Calculated properties

DFT-r2SCAN predicts that Na8Ta9N18 (space group C2/m) has a ΔH_f of -1.06 eV atom⁻¹.

r2SCAN+rVV10 predicts that NaGaSe2 (space group Pna21) has a volumetric mass density of 4.17 g/cm³, an E_compound − E_competing phases of 18 meV atom⁻¹ and a cohesive energy (E_coh) of 3.38 eV atom⁻¹.

DFT-r2SCAN gives Cr2N (space group Pbcn) a net magnetic moment μ of 0.00 Bohr magnetons per atom.

G0W0 with the Bethe-Salpeter equation (from r2SCAN) gives Cs2KB6O10Br (space group Cm) a theoretical G0W0+BSE optical gap of 7.27 eV, a lowest direct exciton energy (G0W0+BSE) of 7.27 eV and a theoretical exciton binding energy included in the optical gap of 0.97 eV.

DFT-r2SCAN gives Sn2GeO4 (space group P4_2/mbc) a ΔH_f of -1.54 eV atom⁻¹.

DFT-r2SCAN gives the PaV2Si2C(101) surface (space group P4/mmm) a WF of 4.32 eV.

r2SCAN+rVV10 gives the Tl(OH)F2(10-14) surface (space group R3m) an E_surf of 0.28 J/m^2.

DFT-r2SCAN gives diniobium pentoxide (space group Pnma) a theoretical minimum direct energy gap of 2.92 eV. Experimentally, Nb2O5 (orthorhombic, Pbam) has a band gap of 3.5 eV.

DFT-r2SCAN predicts that Cd2Zn3Se3S2 (space group Cmc2_1) has a volumetric mass density of 5.06 g/cm³, an E_compound − E_competing phases of 31 meV atom⁻¹ and a cohesive energy (E_coh) of 2.84 eV atom⁻¹.

DFT-PBEsol predicts that AuIn2 (space group Fm-3m) has a net magnetic moment μ of 0.00 Bohr magnetons per atom.

DFT-r2SCAN predicts that Bi12AlO20 (space group I23) has a volumetric mass density of 9.19 g/cm³, an E_compound − E_competing phases of 31 meV atom⁻¹, a cohesive energy (E_coh) of 4.06 eV atom⁻¹ and an electronic density of states at the Fermi level N(E_F) of 0.38 per eV per atom.

DFT-r2SCAN gives Sm3BCN4 (space group Imm2) a ΔH_f of -1.38 eV atom⁻¹.

DFT-r2SCAN gives HfRh6Ga5 (space group Cmmm) a volumetric mass density of 11.21 g/cm³, a cohesive energy (E_coh) of 5.24 eV atom⁻¹ and an electronic density of states at the Fermi level N(E_F) of 0.27 per eV per atom.

DFT-r2SCAN predicts that Y3AuO6 (space group P-1) has a volumetric mass density of 6.86 g/cm³, an E_compound − E_competing phases of -27 meV atom⁻¹ and a cohesive energy (E_coh) of 6.29 eV atom⁻¹.

DFT-HSE06 gives K2Sb4O11 (space group Pmma) a theoretical bandgap of 3.66 eV.

DFT-r2SCAN predicts that SrNb2O6 (space group P-31m) has a net magnetic moment μ of 0.00 Bohr magnetons per atom.

r2SCAN+rVV10 predicts that Rb3NbTeS3 (space group Pmc21) has a volumetric mass density of 3.47 g/cm³, an E_compound − E_competing phases of 24 meV atom⁻¹ and a cohesive energy (E_coh) of 3.96 eV atom⁻¹.

DFT-r2SCAN gives Ra2Nb4O7 (space group I4/mmm) a bulk modulus K of 151 GPa.

DFT-r2SCAN predicts that scheelite-type thorium orthogermanate has a volumetric mass density of 7.99 g/cm³, an E_compound − E_competing phases of -8 meV atom⁻¹ and a cohesive energy (E_coh) of 6.54 eV atom⁻¹. Experimentally, it has a density of 8.05 g/cm³ (scheelite (α), X-ray density).

r2SCAN+rVV10 gives PbGe3O8 (space group P-3m1) a net magnetic moment μ of 0.00 Bohr magnetons per atom.

DFT-r2SCAN gives Zr32O9N27 (space group P31m) a net magnetic moment μ of 0.00 Bohr magnetons per atom.

DFT-HSE06 predicts that RbMg6(BF4)F12 (space group P-1) has a theoretical bandgap of 8.74 eV.

DFT-r2SCAN gives Be2B2PN5 (space group C2) a net magnetic moment μ of 0.00 Bohr magnetons per atom.

DFT-r2SCAN predicts that Bi7Ta3O18 (space group C2/m) has a shear modulus G of 53 GPa and a tensile modulus of 132 GPa.

RPBE gives the (010) surface of K2PdTl2 (space group Cmce) (slab: large) (remark: relaxed again to a b axis 7% longer than its try's) an energy of hydrogen adsorption with the revised Perdew–Burke–Ernzerhof (RPBE) functional of 0.07 eV, a CO adsorption energy (RPBE) of -0.69 eV and a ΔE(*H) − ΔE(*CO) (GGA-RPBE) of 0.77 eV.

DFT-r2SCAN gives Sr8Ca8Y7BeRu8O48 (space group P1) a shear modulus G of 69 GPa and a tensile modulus of 177 GPa.

DFT-PBEsol predicts that Ta2C (space group P-3m1) has a ΔH_f of -0.58 eV atom⁻¹. When Ta2C (cph metal sublattice) is measured, the formation enthalpy is -210 kJ/mol (298 K).

DFT-r2SCAN predicts that HfCo2B2 (space group I4/mmm) has a ΔH_f of -0.63 eV atom⁻¹.

r2SCAN+rVV10 gives CrV5F24 (space group P2) a volume per atom of 11.7 Å³ per atom.

DFT-r2SCAN gives Cs11La13N2Se3S20 (space group Pm) a net magnetic moment μ of 0.00 Bohr magnetons per atom.

DFT-r2SCAN gives NaGdRu3Si3 (space group P4/nmm) a volumetric mass density of 6.68 g/cm³, an E_compound − E_competing phases of 18 meV atom⁻¹, a cohesive energy (E_coh) of 5.48 eV atom⁻¹ and an electronic density of states at the Fermi level N(E_F) of 0.24 per eV per atom.

r2SCAN+rVV10 gives Na6Ba2SrTe6 (space group Pnma) a ΔH_f of -1.35 eV atom⁻¹.